Crystal	Symmetry	Method	Result
CaBeGe	P6̄m2	G₀W₀@r2SCAN	G0W0 electron lifetime at 2 eV 3.8 fs; G0W0 electron inelastic mean free path at 2 eV 2.69 nm; G0W0 electron inelastic mean free path at 5 eV 1.0 nm; τ_h at 2 eV (G₀W₀) 2.4 fs; G0W0 hole inelastic mean free path at 2 eV 1.8 nm
TlCa₄O₅	I4/m	r2SCAN+rVV10, from the optical spectrum	Drude plasma frequency 2.21 eV
Ba₃Ga₃Si	Imm2	r²SCAN	formation energy per atom -0.5 eV per atom
(310) Ag₃GeTe₄ surface	Pm3̄m	r2SCAN+rVV10	surface energy per unit area 0.5 J m-2